Compound & Space group & Case & Method & Net spin on all the La atoms [electrons] & Net spin on all the N atoms [electrons] & Net spin on all the O atoms [electrons] & Net spin on all the Sr atoms [electrons] \\
\hline
hexagonal La2O3 & P-3m1 & N on O's site next to Sr on La's site, charge +3, spin 1/2, on the O site with 4 La at a mean 2.39 Å, about C1 symmetry & hybrid DFT (HSE06) & 0.02 & 0.58 & 0.40 & 0.00 \\